Simulation summary

When yttrium at the strontium position (Y(Sr)) in cubic Ag4PdSr (F-43m) (1/4 substitution) is calculated with DFT-HSE06, the ΔE_sub is -0.80 eV.
We ran DFT-r2SCAN on Pt substituting for Pd in CaPdSi (P21/c) (1 in 8) and found that its ΔE_sub is -0.70 eV.
We ran r2SCAN+D3(BJ) on bismuth at the molybdenum position (Bi(Mo)) (next to 6 S) in monoclinic Mo3NbS7Se (Pm) (1/6 substitution) and found that its ΔE_sub is 5.24 eV.
When bismuth at the silicon position (Bi(Si)) in monoclinic LaKSiSe4 (P21) (1/4 substitution) is calculated with r2SCAN+rVV10 (remark: doubtful: it includes the strain energy of another functional's geometry), the ΔE_sub is 2.66 eV.
When nickel at the cobalt position (Ni(Co)) in rhombohedral CoTlB2O6 (R-3) (1/4 substitution) is calculated with DFT-r2SCAN (remark: doubtful: the cells may be in different spin or electronic states, so their differences needn't come from the stated change), the ΔE_sub is 2.22 eV.
When Gd substituting for Ba in scheelite-type BaWO4 (I41/a) (1 in 4) is calculated with DFT-PBEsol, the ΔE_sub is 1.01 eV.
We ran SOGGA on Ga substituting for Mn (6-fold site) in Mn2HfSnO6 (R3) (1 in 8) (remark: doubtful: it includes the strain energy of another functional's geometry) and found that its ΔE_sub is 0.57 eV.
When iridium at the rhodium position (Ir(Rh)) in tetragonal NiRh2Sc (P4/mmm) (1/16 substitution) is calculated with DFT (LDA) (remark: doubtful: it includes the strain energy of another functional's geometry), the ΔE_sub is -0.05 eV.
We ran PET-OMat-S (machine-learned potential) on gallium at the zinc position (Ga(Zn)) (site 2 of 3) in orthorhombic Al3InZn4Sr2 (C222) (1/12 substitution) and found that its ΔE_sub is -0.34 eV.
We ran PET-MAD-S 1.6 (machine-learned potential) on sulfur at the phosphorus position (S(P)) (site 5 of 5) in trigonal In8P5As3 (P3m1) (1/15 substitution) and found that its ΔE_sub is -0.47 eV.
When Cd substituting for Sn in La2Sn2O7 (Fd-3m) (1 in 8) is calculated with PBEsol+D3(BJ) (remark: doubtful: it includes the strain energy of another functional's geometry), the ΔE_sub is 5.77 eV.
When silver at the gold position (Ag(Au)) (6-fold site) in monoclinic Au3Sb2 (P21/c) (1/18 substitution) is calculated with DFT-HSE06, the ΔE_sub is 0.32 eV.